Relaxed structures from a DFT study of these cases:
- a Ga vacancy with added H near the interface of amorphous HfO2 on amorphous InGaZnO4
- a Ga vacancy near the interface of amorphous HfO2 on amorphous InGaZnO4

They can include metastable forms and reference structures, such as a clean host or a free molecule. Learned potentials proposed many of the starting structures, and made any amorphous part.

A periodic cell (Ga19HHf40In20O160Zn20, charge +3, net moment 1 μB), relaxed in r2SCAN:
260
Lattice="11 0 0 0 11 0 0 0 26.3517" pbc="T T T"
O 8.008 1.173 0.032
O 6.139 8.486 0.131
In 1.75 9.382 0.321
O 5.244 0.178 0.51
O 4.383 5.854 0.458
Ga 0.818 4.401 0.711
O 3.491 8.376 0.726
O 10.303 5.62 0.761
In 9.656 2.143 0.998
Zn 5.249 2.131 1.072
O 0.198 7.984 1.129
O 7.662 9.901 1.518
O 7.178 5.466 1.625
Zn 6.947 7.511 1.632
In 9.69 9.565 1.908
In 4.89 9.667 1.901
O 0.735 10.339 1.88
In 1.889 1.09 1.976
O 0.701 2.874 1.958
O 1.805 5.426 1.975
Zn 7.299 0.689 2.124
O 3.646 2.215 2.247
Ga 8.994 5.546 2.168
In 3.633 6.667 2.288
O 8.747 7.489 2.32
O 6.632 2.483 2.438
Ga 0.655 6.841 2.519
O 9.202 3.705 2.636
O 9.28 0.859 2.682
O 5.362 7.811 2.827
Zn 2.941 3.853 2.891
Zn 6.205 4.298 2.903
O 3.203 10.505 2.869
O 1.999 7.894 3.124
O 5.844 10.929 3.44
O 4.505 4.94 3.465
O 10.428 5.967 3.601
Ga 1.607 9.673 3.608
Zn 4.225 1.011 3.777
In 0.066 3.887 3.795
O 10.305 9.274 3.944
Zn 8.12 2.55 3.967
O 1.189 0.652 4.109
In 9.054 7.603 4.541
In 10.133 0.39 4.595
O 1.959 4.056 4.564
O 7.573 5.988 4.605
In 5.74 7.217 4.824
Ga 6.763 10.406 4.923
O 3.628 6.835 4.963
O 7.24 8.679 5.025
O 6.704 3.281 5.147
O 10.092 2.703 5.177
O 8.093 0.711 5.262
O 2.023 9.437 5.448
O 3.678 1.766 5.455
In 3.602 4.814 5.574
Ga 7.168 4.828 5.996
In 1.98 0.583 6.112
Zn 5.354 2.181 6.171
Ga 2.931 8.012 6.156
O 5.858 0.089 6.407
O 5.532 5.613 6.408
O 10.891 10.718 6.419
O 9.831 7.482 6.501
O 4.67 8.49 6.77
Zn 0.304 8.769 6.757
Ga 10.568 3.084 6.929
Ga 7.628 0.996 7.11
O 1.756 7.399 7.409
O 0.932 1.925 7.509
O 10.976 4.78 7.502
O 8.224 4.899 7.513
O 3.196 4.42 7.599
Ga 9.65 6.094 7.648
Ga 4.707 10.165 7.567
O 9.12 2.187 7.736
O 6.398 2.26 7.816
Zn 5.371 6.988 7.802
O 2.954 10.655 7.816
O 8.334 10.572 8.038
Zn 1.67 5.585 8.137
In 10.302 0.37 8.303
O 0.339 9.514 8.723
O 7.004 7.281 8.771
Zn 2.093 2.187 8.972
In 7.853 3.404 9.029
O 5.631 10.418 9.134
Ga 4.256 4.426 9.164
O 4.339 6.312 9.337
In 7.417 9.211 9.262
O 9.903 6.718 9.425
Ga 2.116 9.788 9.426
Zn 5.53 1.372 9.541
O 3.925 2.639 9.567
O 3.627 8.815 9.944
Ga 10.639 8.365 10.011
O 6.061 4.417 10.054
O 10.027 0.95 10.217
O 2.067 5.5 10.164
O 2.064 0.4 10.291
O 7.225 1.897 10.379
Ga 2.897 7.151 10.538
In 6.095 6.534 10.57
O 1.274 2.798 10.657
O 8.954 4.017 10.845
O 1.296 8.271 10.788
O 9.065 9.153 10.75
Ga 9.381 5.785 10.956
O 6.21 8.677 11.098
Ga 4.73 9.879 11.098
O 4.93 0.702 11.395
Zn 0.556 1.023 11.356
In 8.492 0.608 11.464
In 3.247 1.854 11.535
Ga 1.401 4.395 11.54
Zn 6.647 3.251 11.709
O 7.868 6.501 11.811
O 10.945 5.846 11.987
O 4.271 6.553 12.049
O 3.13 3.857 12.295
In 7.733 8.566 12.547
H 10.282 8.579 12.553
O 3.952 9.427 12.733
In 9.554 3.203 12.803
O 10.359 0.962 12.931
O 7.498 10.574 12.938
O 7.787 2.155 12.997
O 0.55 3.583 13.121
Ga 4.261 4.992 13.082
O 2.209 1.015 13.161
O 6.027 4.288 13.272
O 9.779 8.348 13.356
Zn 4.664 7.88 13.49
Zn 7.253 5.841 13.821
O 9.07 5.009 13.902
Hf 10.732 6.498 13.899
Zn 2.901 10.354 13.942
O 6.643 7.689 14.143
Zn 10.256 10.398 14.121
O 1.69 5.621 14.295
Hf 1.095 2.08 14.414
Hf 7.104 0.862 14.534
O 1.128 7.911 14.451
O 0.967 9.326 14.562
O 4.367 5.093 14.921
O 5.274 1.778 15.192
O 10.252 2.698 15.298
O 8.703 10.909 15.343
O 4.296 7.705 15.363
Hf 5.776 3.695 15.529
O 6.002 10.406 15.516
O 0.442 0.475 15.604
O 1.916 5.705 15.603
O 7.724 2.565 15.735
O 2.298 2.826 15.709
O 10.292 6.051 15.794
O 3.008 10.65 15.837
Hf 9.15 4.295 15.942
O 7.181 5.183 15.935
Hf 5.98 8.504 16.172
Hf 9.692 1.145 16.536
Hf 3.841 6.165 16.602
Hf 1.257 9.841 16.748
Hf 4.642 0.427 16.777
O 7.774 7.998 16.891
O 4.634 4.046 17.185
O 2.424 7.776 17.239
O 10.825 8.296 17.154
O 0.315 4.205 17.33
Hf 0.638 6.431 17.317
Hf 2.228 3.356 17.576
O 5.406 6.947 17.555
O 4.943 9.587 17.742
O 8.864 4.751 17.827
O 10.536 10.691 17.776
Hf 7.3 6.045 17.997
O 6.027 1.275 18.093
O 3.592 1.846 18.126
O 2.426 5.387 18.161
Hf 9.124 8.883 18.182
O 9.475 2.075 18.274
O 2.338 10.343 18.337
O 8.106 10.575 18.633
O 1.225 2.215 18.879
Hf 3.478 8.579 18.949
Hf 5.362 3.081 19.095
O 6.345 4.821 19.126
Hf 10.351 3.798 19.155
O 10.895 6.111 19.177
O 8.386 7.234 19.227
Hf 9.909 0.518 19.679
O 1.613 8.084 19.737
Hf 2.712 0.856 19.761
Hf 6.66 0.443 19.937
O 10.022 9.203 20
O 3.843 6.847 20.057
O 7.045 2.459 20.202
Hf 1.758 6.082 20.293
O 4.738 1.346 20.409
O 8.959 4.697 20.361
O 3.54 9.916 20.492
O 0.776 0.175 20.598
O 0.827 4.239 20.648
O 10.049 2.308 20.688
O 4.355 3.889 20.681
Hf 9.449 6.573 20.897
O 8.409 0.297 21.053
Hf 0.708 9.22 21.183
O 6.215 9.99 21.416
O 2.477 2.031 21.459
Hf 7.77 3.678 21.686
Hf 4.604 5.721 21.701
O 0.278 7.076 21.695
Hf 0.62 2.505 21.899
O 8.175 7.819 21.859
O 6.576 5.298 22.05
O 2.55 5.953 22.12
Hf 4.347 9.427 22.349
Hf 4.312 2.409 22.352
Hf 8.089 9.764 22.397
O 2.252 8.807 22.537
O 10.229 9.546 22.65
O 8.956 5.51 22.72
O 5.16 7.504 22.688
O 4.223 0.349 22.895
O 6.355 2.553 22.857
O 8.969 2.889 23.151
O 4.224 4.332 23.213
O 0.663 0.951 23.454
Hf 7.275 6.775 23.452
Hf 1.603 7.105 23.491
O 0.589 3.573 23.561
O 8.624 0.141 24.001
O 7.237 8.832 24.041
O 3.351 2.197 24.337
Hf 9.761 4.492 24.332
Hf 10.515 10.518 24.443
Hf 7.552 2 24.469
O 0.132 6.139 24.535
O 4.112 9.358 24.529
O 6.214 0.445 24.617
O 3.03 6.479 24.689
O 5.872 6.013 24.802
O 0.712 8.729 24.913
Hf 4.216 0.354 24.975
Hf 1.282 2.126 25.029
O 8.548 6.461 25.074
Hf 3.97 4.465 25.218
O 8.147 3.765 25.358
Hf 4.62 7.535 25.467
Hf 10.173 7.35 25.826
Hf 7.335 10.108 25.797
O 5.467 3.282 25.893
O 10.707 3.34 25.897
O 9.339 9.312 25.876
O 10.915 0.824 25.965
O 2.239 3.803 26.021
O 2.454 0.448 26.152
Zn 6.779 4.86 26.185

A periodic cell (Ga19HHf40In20O160Zn20, charge +3, net moment 1 μB), relaxed in r2SCAN:
260
Lattice="11 0 0 0 11 0 0 0 26.3517" pbc="T T T"
O 8.006 1.204 0.031
O 6.132 8.531 0.132
In 1.748 9.422 0.316
O 5.269 0.215 0.49
O 4.394 5.885 0.457
Ga 0.819 4.46 0.689
O 3.485 8.406 0.733
O 10.307 5.664 0.763
Zn 5.255 2.163 1.021
In 9.663 2.175 0.981
O 0.187 8.028 1.15
O 7.691 9.924 1.514
O 7.196 5.506 1.584
Zn 6.959 7.545 1.61
In 1.898 1.161 1.904
O 0.712 2.938 1.947
O 1.812 5.506 1.948
In 9.703 9.569 1.936
In 4.927 9.698 1.873
O 0.744 10.385 1.898
Zn 7.311 0.716 2.094
O 3.647 2.302 2.189
Ga 9.005 5.584 2.161
In 3.643 6.712 2.281
O 6.599 2.49 2.439
O 8.737 7.505 2.352
Ga 0.666 6.901 2.549
O 9.198 3.75 2.621
O 9.265 0.948 2.721
O 3.252 10.637 2.749
Zn 2.902 3.926 2.824
Zn 6.199 4.318 2.776
O 5.376 7.839 2.815
O 2.006 7.963 3.162
O 4.532 4.937 3.419
O 5.87 10.953 3.431
O 10.444 6.005 3.621
Ga 1.743 9.786 3.553
Zn 4.306 1.135 3.702
In 0.042 3.901 3.791
Zn 8.149 2.535 3.928
O 10.245 9.291 3.992
O 1.196 0.725 4.091
O 1.937 4.131 4.521
In 10.167 0.378 4.619
O 7.592 5.947 4.639
In 9.041 7.593 4.573
In 5.764 7.155 4.787
O 3.662 6.803 4.902
Ga 6.797 10.386 4.893
O 7.216 8.647 5.023
O 10.089 2.685 5.166
O 6.793 3.178 5.193
O 8.151 0.63 5.306
O 2.409 9.677 5.296
O 3.739 1.956 5.389
In 3.664 4.725 5.496
In 2.065 0.698 6.047
Ga 7.171 4.752 6.002
Ga 2.986 8.1 5.971
Zn 5.412 2.145 6.208
O 5.87 0.068 6.367
O 5.513 5.521 6.373
O 0.017 10.66 6.461
O 9.701 7.496 6.595
O 4.679 8.409 6.801
Zn 0.174 8.756 6.819
Ga 10.515 3.085 6.921
Ga 7.669 0.951 7.131
O 1.678 7.537 7.118
O 10.777 4.832 7.424
O 0.943 1.968 7.459
O 2.963 4.569 7.494
Zn 1.442 5.711 7.492
Ga 4.782 10.107 7.508
O 8.113 4.844 7.588
O 3.059 10.737 7.74
O 9.137 2.145 7.766
Ga 9.414 6.141 7.77
Zn 5.43 6.881 7.78
O 6.42 2.169 7.865
O 8.38 10.507 8.036
In 10.338 0.341 8.317
O 7.089 7.226 8.726
O 0.445 9.439 8.863
Zn 2.017 2.168 9.002
In 7.873 3.345 9.133
O 5.609 10.332 9.129
Ga 3.663 4.557 9.223
Ga 2.234 9.942 9.228
In 7.41 9.174 9.275
O 4.422 6.271 9.354
Zn 5.543 1.376 9.536
O 3.876 2.75 9.529
O 9.911 6.713 9.514
O 3.457 8.799 10.004
Ga 10.59 8.399 10.126
O 2.07 0.443 10.217
O 10.11 0.866 10.23
O 6.325 4.368 10.281
O 2.229 5.397 10.278
O 7.274 1.772 10.4
In 6.227 6.422 10.565
Ga 3.052 7.073 10.602
O 1.295 2.788 10.706
O 9.024 9.194 10.757
O 9.162 3.914 10.875
Ga 9.447 5.694 11.031
O 1.145 7.862 11.06
O 6.21 8.579 11.091
Ga 4.752 9.825 11.09
O 4.888 0.669 11.298
Zn 0.59 0.998 11.428
In 8.555 0.529 11.493
In 3.26 1.862 11.523
H 0.788 7.054 11.52
Ga 1.423 4.331 11.68
Zn 6.697 3.192 11.783
O 7.965 6.471 11.86
O 0.029 5.805 12.076
O 4.298 6.512 12.072
O 3.16 3.795 12.398
In 7.783 8.531 12.599
O 3.961 9.391 12.715
O 10.316 0.837 12.948
In 9.569 3.134 12.901
O 7.401 10.544 12.91
O 7.789 2.111 13.021
O 2.172 0.937 13.088
Ga 4.307 4.955 13.124
O 0.574 3.456 13.161
O 6.055 4.25 13.376
Zn 4.69 7.86 13.502
O 9.644 8.319 13.576
O 9.085 4.957 13.949
Zn 7.284 5.815 13.884
Zn 2.855 10.271 13.927
Hf 10.592 6.636 13.963
Zn 10.202 10.174 14.048
O 6.608 7.643 14.158
Hf 1.112 1.965 14.447
O 1.592 5.563 14.358
Hf 7.089 0.806 14.532
O 1.154 7.854 14.466
O 1.019 9.284 14.576
O 4.363 5.078 14.956
O 5.279 1.765 15.207
O 10.264 2.653 15.287
O 8.662 10.854 15.342
O 4.259 7.698 15.371
O 5.951 10.376 15.505
O 0.391 0.411 15.606
Hf 5.806 3.674 15.553
O 1.874 5.625 15.647
O 2.301 2.756 15.722
O 7.751 2.519 15.763
O 2.98 10.68 15.816
O 10.234 6.086 15.859
Hf 9.21 4.27 15.99
O 7.21 5.156 15.973
Hf 5.96 8.481 16.17
Hf 9.641 1.112 16.507
Hf 3.819 6.153 16.608
Hf 1.23 9.839 16.743
Hf 4.617 0.42 16.767
O 7.752 7.99 16.905
O 4.633 4.037 17.205
O 2.412 7.762 17.249
O 10.818 8.302 17.167
O 0.271 4.187 17.307
Hf 0.626 6.44 17.321
O 5.395 6.923 17.549
Hf 2.207 3.346 17.569
O 4.924 9.577 17.739
O 10.505 10.678 17.784
O 8.839 4.709 17.874
Hf 7.292 6.029 18.002
O 6.002 1.277 18.095
O 3.572 1.849 18.133
O 2.401 5.366 18.181
Hf 9.105 8.881 18.177
O 9.478 2.062 18.259
O 2.329 10.348 18.329
O 8.084 10.571 18.637
O 1.21 2.229 18.892
Hf 3.464 8.586 18.938
Hf 5.342 3.09 19.093
Hf 10.334 3.79 19.156
O 6.332 4.833 19.167
O 10.889 6.105 19.182
O 8.381 7.225 19.224
Hf 9.896 0.52 19.663
O 1.603 8.085 19.742
Hf 2.701 0.857 19.758
Hf 6.646 0.451 19.929
O 3.838 6.854 20.044
O 10.003 9.186 20.01
O 7.035 2.466 20.194
Hf 1.753 6.079 20.284
O 4.726 1.361 20.412
O 8.976 4.708 20.394
O 3.531 9.925 20.488
O 0.762 0.178 20.59
O 10.038 2.307 20.679
O 4.336 3.899 20.685
O 0.819 4.243 20.661
Hf 9.447 6.598 20.893
O 8.398 0.311 21.048
Hf 0.696 9.225 21.175
O 6.205 10.008 21.418
O 2.466 2.032 21.462
Hf 7.744 3.696 21.663
Hf 4.606 5.742 21.682
O 0.274 7.085 21.703
O 8.162 7.849 21.85
Hf 0.61 2.518 21.881
O 6.573 5.323 22.052
O 2.554 5.971 22.115
Hf 4.3 2.433 22.34
Hf 4.34 9.446 22.338
Hf 8.087 9.79 22.39
O 2.243 8.826 22.539
O 8.951 5.564 22.735
O 5.154 7.528 22.678
O 10.225 9.563 22.66
O 4.215 0.369 22.891
O 6.343 2.574 22.854
O 8.957 2.921 23.128
O 4.223 4.359 23.207
Hf 7.276 6.808 23.442
O 0.66 0.974 23.455
O 0.584 3.592 23.549
Hf 1.605 7.122 23.479
O 8.628 0.172 24.003
O 7.235 8.862 24.042
O 3.353 2.227 24.337
Hf 9.767 4.514 24.305
Hf 10.519 10.543 24.44
Hf 7.548 2.031 24.453
O 0.134 6.162 24.539
O 4.106 9.383 24.529
O 6.221 0.467 24.598
O 3.032 6.503 24.689
O 5.867 6.05 24.791
O 0.716 8.754 24.92
Hf 4.223 0.379 24.957
Hf 1.282 2.164 25.011
O 8.538 6.506 25.09
Hf 3.979 4.497 25.205
O 8.169 3.786 25.35
Hf 4.614 7.564 25.461
Hf 10.176 7.379 25.824
Hf 7.348 10.139 25.782
O 5.495 3.32 25.859
O 10.715 3.379 25.89
O 9.346 9.341 25.871
O 10.923 0.861 25.972
O 2.245 3.84 26.016
O 2.456 0.476 26.136
Zn 6.811 4.912 26.136

A periodic cell (Ga19HHf40In20O160Zn20, charge +3, net moment 1 μB), relaxed in r2SCAN:
260
Lattice="11 0 0 0 11 0 0 0 26.3517" pbc="T T T"
O 8.009 1.185 0.032
O 6.129 8.499 0.148
In 1.75 9.399 0.321
O 4.391 5.855 0.44
O 5.26 0.189 0.507
Ga 0.815 4.414 0.705
O 3.487 8.378 0.717
O 10.306 5.63 0.751
In 9.664 2.137 0.994
Zn 5.259 2.14 1.062
O 0.194 7.988 1.153
O 7.681 9.911 1.523
O 7.175 5.462 1.62
Zn 6.932 7.497 1.631
In 9.696 9.544 1.929
In 4.917 9.665 1.886
O 0.75 10.338 1.91
In 1.899 1.107 1.961
O 0.707 2.881 1.95
O 1.8 5.436 1.986
Zn 7.308 0.69 2.139
Ga 8.999 5.552 2.147
O 3.654 2.243 2.244
In 3.636 6.665 2.245
O 8.723 7.475 2.345
O 6.624 2.476 2.447
O 9.209 3.722 2.614
Ga 0.665 6.862 2.554
O 9.277 0.903 2.723
O 5.343 7.803 2.838
O 3.241 10.548 2.826
Zn 2.95 3.88 2.893
Zn 6.215 4.29 2.901
O 2.03 7.897 3.154
O 4.526 4.952 3.48
O 5.858 10.92 3.453
O 10.43 5.974 3.614
Ga 1.706 9.701 3.603
Zn 4.262 1.05 3.765
In 0.064 3.889 3.777
Zn 8.171 2.526 3.951
O 10.247 9.256 3.973
O 1.213 0.648 4.127
In 10.164 0.344 4.62
O 1.952 4.037 4.567
In 9.021 7.577 4.57
O 7.529 5.953 4.663
In 5.703 7.141 4.819
Ga 6.767 10.36 4.93
O 7.193 8.622 5.045
O 10.086 2.694 5.149
O 3.619 6.753 5.051
O 6.769 3.217 5.164
O 8.127 0.627 5.287
O 2.2 9.501 5.411
O 3.715 1.827 5.459
In 3.596 4.713 5.611
Ga 7.164 4.765 6.042
In 2.032 0.579 6.129
Zn 5.42 2.128 6.176
Ga 2.933 8.013 6.157
O 5.86 0.053 6.415
O 5.493 5.459 6.507
O 9.79 7.464 6.541
O 10.966 10.662 6.46
O 4.676 8.443 6.8
Ga 10.566 3.088 6.891
Zn 0.243 8.736 6.875
Ga 7.68 0.953 7.113
O 1.729 7.434 7.403
O 0.956 1.949 7.462
O 10.963 4.779 7.512
O 8.227 4.87 7.555
Ga 4.725 10.121 7.571
O 9.157 2.159 7.71
O 3.115 4.323 7.68
Ga 9.624 6.093 7.714
O 6.456 2.209 7.831
Zn 5.402 6.952 7.801
O 2.986 10.652 7.864
Zn 1.633 5.635 8.139
O 8.394 10.544 8.052
In 10.362 0.375 8.328
Zn 2.169 2.709 8.714
O 7.013 7.268 8.791
O 0.341 9.493 8.83
In 7.933 3.343 9.063
Ga 4.408 4.375 9.142
O 5.684 10.356 9.133
O 4.355 6.243 9.334
In 7.504 9.175 9.281
Ga 2.141 9.776 9.428
Zn 5.591 1.333 9.545
O 4.015 2.597 9.508
O 9.919 6.754 9.479
O 3.655 8.744 9.888
O 6.137 4.413 10.043
O 1.977 5.506 10.118
O 9.996 1.062 10.19
Ga 10.688 8.37 10.193
O 7.239 1.875 10.418
O 1.363 2.777 10.498
Ga 2.917 7.066 10.497
O 2.079 0.177 10.56
In 6.119 6.525 10.595
O 9.074 9.196 10.786
O 8.972 4.014 10.866
O 1.392 8.232 10.88
Ga 4.791 9.849 10.927
Ga 9.395 5.784 10.996
O 6.201 8.643 11.172
Zn 0.543 1.042 11.291
O 4.92 0.608 11.387
In 3.227 1.793 11.415
In 8.543 0.596 11.51
Ga 1.403 4.353 11.489
Zn 6.701 3.257 11.727
O 7.871 6.505 11.823
O 10.94 5.85 12.028
O 4.243 6.535 12.03
O 3.168 3.844 12.167
H 2.808 8.976 12.207
In 7.81 8.574 12.603
O 3.634 9.306 12.624
O 10.412 0.872 12.919
In 9.566 3.24 12.865
O 7.444 10.591 12.931
O 7.831 2.155 13.01
O 0.592 3.467 12.984
Ga 4.248 4.943 13.06
O 2.373 1.081 13.213
O 6.033 4.292 13.257
Zn 4.649 7.812 13.477
O 9.656 8.365 13.576
Zn 7.253 5.867 13.839
O 9.059 5.036 13.912
Hf 10.651 6.689 13.875
Zn 10.223 10.224 13.996
Zn 2.837 10.407 14.028
O 6.562 7.703 14.122
O 1.636 5.606 14.291
Hf 1.116 2.05 14.377
O 1.203 7.935 14.404
Hf 7.119 0.87 14.535
O 1.023 9.361 14.568
O 4.368 5.11 14.891
O 5.292 1.798 15.205
O 10.255 2.739 15.213
O 4.243 7.744 15.343
O 8.71 10.936 15.334
Hf 5.802 3.716 15.52
O 5.981 10.412 15.489
O 0.468 0.509 15.622
O 1.891 5.694 15.582
O 7.742 2.594 15.732
O 2.275 2.856 15.686
O 10.288 6.11 15.788
Hf 9.199 4.345 15.936
O 7.191 5.216 15.927
O 3.022 10.666 15.891
Hf 5.95 8.518 16.161
Hf 9.706 1.185 16.481
Hf 3.817 6.171 16.578
Hf 4.666 0.459 16.778
Hf 1.219 9.872 16.753
O 7.744 8.022 16.886
O 4.647 4.06 17.165
O 2.416 7.766 17.242
O 10.823 8.319 17.162
O 0.273 4.206 17.297
Hf 0.626 6.45 17.297
O 5.382 6.95 17.522
Hf 2.201 3.356 17.554
O 4.936 9.603 17.742
O 8.844 4.765 17.828
O 10.491 10.707 17.76
Hf 7.287 6.061 17.982
O 6.025 1.296 18.103
O 3.581 1.863 18.119
O 2.412 5.374 18.143
O 9.467 2.084 18.247
Hf 9.101 8.904 18.167
O 2.296 10.342 18.358
O 8.073 10.574 18.661
O 1.204 2.219 18.866
Hf 3.462 8.593 18.936
Hf 5.353 3.107 19.087
Hf 10.324 3.811 19.14
O 6.327 4.851 19.128
O 10.889 6.115 19.165
O 8.379 7.248 19.212
Hf 9.886 0.536 19.657
O 1.606 8.088 19.743
Hf 2.695 0.869 19.751
Hf 6.648 0.46 19.95
O 3.839 6.858 20.043
O 10.014 9.212 19.991
O 7.032 2.482 20.202
Hf 1.749 6.083 20.276
O 4.723 1.364 20.406
O 8.948 4.717 20.36
O 3.531 9.93 20.49
O 0.75 0.2 20.602
O 0.811 4.244 20.64
O 10.023 2.327 20.671
O 4.343 3.905 20.676
Hf 9.442 6.594 20.881
O 8.401 0.316 21.063
Hf 0.695 9.236 21.17
O 6.205 10.007 21.429
O 2.463 2.043 21.455
Hf 7.764 3.694 21.681
Hf 4.601 5.741 21.685
O 0.269 7.085 21.689
Hf 0.6 2.51 21.881
O 8.166 7.836 21.853
O 6.57 5.316 22.047
O 2.546 5.963 22.106
Hf 4.301 2.426 22.338
Hf 4.334 9.446 22.343
Hf 8.084 9.78 22.398
O 2.239 8.823 22.537
O 8.952 5.526 22.719
O 5.142 7.521 22.699
O 10.224 9.55 22.654
O 4.212 0.368 22.895
O 6.347 2.567 22.857
O 8.965 2.899 23.144
O 4.22 4.349 23.202
Hf 7.282 6.786 23.448
O 0.655 0.959 23.455
Hf 1.601 7.114 23.474
O 0.582 3.577 23.551
O 8.624 0.149 24.009
O 7.234 8.841 24.05
O 3.347 2.219 24.338
Hf 9.761 4.503 24.323
Hf 10.516 10.523 24.442
Hf 7.548 2.014 24.462
O 0.136 6.148 24.53
O 4.11 9.38 24.53
O 6.218 0.453 24.61
O 3.029 6.492 24.682
O 5.879 6.028 24.796
O 0.714 8.737 24.922
Hf 4.221 0.375 24.971
Hf 1.277 2.14 25.018
O 8.556 6.481 25.074
Hf 3.966 4.469 25.202
O 8.143 3.781 25.347
Hf 4.622 7.551 25.437
Hf 10.182 7.36 25.824
Hf 7.341 10.121 25.798
O 5.466 3.286 25.879
O 10.704 3.346 25.892
O 9.343 9.318 25.882
O 10.924 0.827 25.973
O 2.234 3.822 26.015
O 2.462 0.462 26.157
Zn 6.771 4.867 26.176
